DFT-r2SCAN gives Cu3AuAl4O8 in R-3m an ion-clamped dielectric constant (r²SCAN) of 5.82. DFT-r2SCAN predicts that the (100) face of NaLiCuP in Pmn21 has a γ_surf of 0.4 J/m^2. r²SCAN+U predicts that LiMnVO4 in Cmcm has an incompressibility of 100 GPa. r²SCAN+rVV10 gives MgTaF7 in Imma an incompressibility of 24 GPa.